Simulation summary

SOGGA predicts that ordered NaBr0.75Cl0.25 in Pm-3m, no. 221 has an energy relative to the composition-weighted average of NaBr and NaCl in their Fm-3m forms of 8.417 meV atom⁻¹.